Formula  Symmetry  System  Method  Remark  Surface energy [J/m2]
YTaIr2Sb2  Pmn2_1, #31  (010) face, 9.0-Å-thick slab  DFT (LDA)  doubtful: it includes the strain energy of another functional's geometry  1.67
NpIrSn  P-62m, #189  (10-10) face, 12.6-Å-thick slab  SevenNet-0 (machine-learned potential)  -  0.93
MnFe3  P6_3/mmc, #194  (0001) face, 3.9-Å-thick slab  DFT-PBEsol  doubtful  3.10
ZrTa2Si2  P4/mbm, #127  (101) face, 9.3-Å-thick slab  SOGGA  doubtful: it includes the strain energy of another functional's geometry  2.95
MgPdGa  I4mm, #107  (100) face, 8.1-Å-thick slab  WC  doubtful: it includes the strain energy of another functional's geometry  1.44
HfPd2Ag  P4/mmm, #123  (110) face, 9.6-Å-thick slab  DFT (r2SCAN)  -  1.46
SrZn2F6  P-31m, #162  (11-20) face, 10.6-Å-thick slab  HISS  doubtful: it includes the strain energy of another functional's geometry  0.55
Pb2SnSSe2  P-3m1, #164  (11-20) face, 8.5-Å-thick slab  hybrid DFT (HSE06)  doubtful: it includes the strain energy of another functional's geometry  0.19
V2WSi2  P4/mbm, #127  (100) face, 12.9-Å-thick slab  DFT (LDA)  doubtful: it includes the strain energy of another functional's geometry  2.82
Zr4NbGa3  I4/mcm  (101) surface, 4.7 Å film  PET-OMat-S (machine-learned potential)  -  1.61
Ba2Au2Sn  Immm  (010) surface, 9.6 Å film  hybrid DFT (HSE06)  doubtful: it includes the strain energy of another functional's geometry  0.45
Ti5AlSb2  I4/mcm  (101) surface, 4.6 Å film  vdW-DF-cx  doubtful: it includes the strain energy of another functional's geometry  1.81
KLiMgO2  C2/m, #12  (100) face, 9.3-Å-thick slab  DFT (r2SCAN)  -  0.83
LiAg3Cl4  I-42m, #121  (100) face, 11.6-Å-thick slab  hybrid DFT (HSE06)  -  0.28
tolovkite (IrSbS)  -  (001) face, 6.0-Å-thick slab  DFT-PBEsol  -  1.24
Ag3Zn3Al  P6_3/m, #176  (0001) face, 6.7-Å-thick slab  PET-OMat-S (machine-learned potential)  -  0.66
Sr2Ir  Fm-3m  (110) surface, 12.6 Å film  hybrid DFT (HSE06)  doubtful: it includes the strain energy of another functional's geometry  0.63
Ag2SnTe3  Cmc2_1, #36  (110) face, 13.5-Å-thick slab  DFT (r2SCAN)  -  0.25
MgLa2RhO6  P2_1/c, #14  (010) face, 11.2-Å-thick slab  DFT-PBEsol  -  1.38
In4GaAs2Sb3  Imm2  (100) surface, 8.9 Å film  rVV10  doubtful: it includes the strain energy of another functional's geometry  0.49
MgPb3S3Se  Cm, #8  (010) face, 4.1-Å-thick slab  r2SCAN+rVV10  -  0.35
BaSn2Te3  P-1, #2  (010) face, 20.9-Å-thick slab  DFT (LDA)  doubtful: it includes the strain energy of another functional's geometry  0.39
PdZn5  Amm2, #38  (110) face, 5.8-Å-thick slab  hybrid DFT (HSE06)  doubtful: it includes the strain energy of another functional's geometry  1.12
Mg4La2PtAg  Amm2  (110) surface, 7.8 Å film  DFT (r2SCAN)  -  1.14
Ir4Rh  R-3m, #166  (10-11) face, 7.0-Å-thick slab  r2SCAN+SOC  doubtful: it includes the strain energy of another functional's geometry  2.97
Cs2NaVO4  P2_1/m, #11  (010) face, 15.3-Å-thick slab  vdW-DF-cx  doubtful: it includes the strain energy of another functional's geometry  0.53
Cs2OsCl5Br  I4mm, #107  (100) face, 10.9-Å-thick slab  DFT-PBEsol  -  0.11
Ni3In  P6_3/mmc, #194  (0001) face, 6.2-Å-thick slab  DFT-PBEsol  -  1.77
PtGaAl4  I4_1/amd, #141  (110) face, 8.4-Å-thick slab  DFT (LDA)  doubtful: it includes the strain energy of another functional's geometry  1.48
SnHg3Se4  Pmn21  (110) surface, 11.4 Å film  hybrid DFT (HSE06)  -  0.04
Sc4Pd2Al  R-3m, #166  (0001) face, 7.3-Å-thick slab  hybrid DFT (HSE06)  doubtful: it includes the strain energy of another functional's geometry  0.98
CsRbO2Cl  Cm, #8  (010) face, 9.7-Å-thick slab  DFT-PBEsol  doubtful: the reference from which the result counts may be unsound  0.15